Computed values

When CdHgSTe in P3m1 is calculated with PBE, the volume per atom is 31.6 Å3/atom.
When K₂HF in P4/mmm (+2% biaxial strain in the (110) plane) is calculated with PBEsol, the volume per atom is 20.5 Å3/atom.
We ran EAM (force field) on Ag₃Pt in Pm3̄m (+0.75% biaxial strain in the (001) plane) and found that its volume per atom is 16.0 Å3/atom.
We ran LDA on AgMg2GaSe4 in Pmn21 (+2.4% biaxial strain in the (010) plane) and found that its volume per atom is 25.6 Å3/atom.